Simulation summary

Pt2Sc2O7 (Fd-3m) was studied in r²SCAN, where its bulk modulus B$_{0}$ equals 225 GPa.
The (001) surface of Ba2PrPt (P4/nmm) was studied in r²SCAN+rVV10, where its WF equals 2.58 eV.
Within Boltzmann equation in r²SCAN+U, V$_{2}$CoMgBa$_{2}$F$_{14}$ (C2/c, no. 15) (remark: without scattering by spins) is found to have a lattice thermal conductivity anisotropy κ$_{max}$/κ$_{min}$ at 300 K (r2SCAN+U) of 1.61, a lowest directional κ$_{L}$ at 300 K (r²SCAN+U) of 0.78 W/mK and a κ$_{l}$,avg (300 K, phonon BTE, r2SCAN+U) of 1.07 W/mK.
Within isotropic Eliashberg theory in r²SCAN, B2 GaNi (Pm$\bar{3}$m, no. 221) (spin-orbit: if heavy) is found to have a superconducting transition temperature from isotropic Eliashberg theory of 0.8 K.
The (10-11) surface of ZnGa10O16 (R3m) was studied in r²SCAN (remark: may be polar), where its surface formation energy equals 1.34 J/m2.
Within r²SCAN, a dilute Al solute in LiCu6 (R-3) is found to have a solution energy of Al on the Cu site of -0.72 eV, a heat of solution of aluminum on the copper sublattice at the solubility limit of 0.17 eV and a misfit volume of substitutional aluminum on the copper sublattice of 2.8 Å3.
Ga$_{2}$Nd$_{2}$Ge (Cmcm, no. 63) was studied in r²SCAN, where its cell volume per atom equals 23.5 Å³ per atom.
Al$_{2}$ZnGeN$_{4}$ (I$\bar{4}$2m, no. 121) was studied in r²SCAN, where its formation energy per atom equals -0.97 eV/atom.
Within r²SCANh, kesterite ZnCu$_{2}$SiS$_{4}$ is found to have a total magnetic moment per atom of 0.00 μ_B/atom.
Within r²SCAN+rVV10, the CClF$_{3}$(001) surface (Cmc2$_{1}$, no. 36) is found to have a surface formation energy of 0.10 J/m2.
GaNd$_{3}$Te$_{2}$ (C2/m, no. 12) was studied in HSE (remark: 4f levels left out), where its calculated bandgap energy equals 0.00 eV.
BaPr2NiO5 (Immm) was studied in r²SCAN+U, where its mass per unit volume equals 6.79 g/cc and its formation energy with respect to competing phases equals -20 meV/atom.
Within BSE on r²SCAN, GaSiO$_{3}$ (P$\bar{3}$1m, no. 162) is found to have a X-ray linear dichroism (XLD) at the oxygen K edge of 1.093 Mb and a BSE depth of the lowest-energy O K-edge XAS peak below the CBM of 1.6 eV.
BiGaLaSb (C222$_{1}$, no. 20) was studied in r²SCAN, where its bulk modulus B$_{0}$ equals 58 GPa.
Within r²SCAN+rVV10, Zn$_{3}$Te$_{2}$Se (Cc, no. 9) is found to have a formation energy per atom of -0.62 eV/atom.
Ba2Ni2Zn (R-3m) was studied in r²SCAN+rVV10, where its mass per unit volume equals 5.39 g/cc, its formation energy with respect to competing phases equals 5 meV/atom, its E$_{coh}$ per atom equals 3.29 eV/atom and its N(E$_{F}$) equals 0.84 per eV per atom.